formula; space group; method; theoretical band gap [eV]
Cs3VO3(O2); #19; hybrid DFT (HSE06); 4.85
CaPoO3; #33; hybrid DFT (HSE06); 4.31
BeSiB2N4; #82; hybrid DFT (HSE06); 4.81
RbSr2GdSn12O16; #143; r2SCANh; 2.65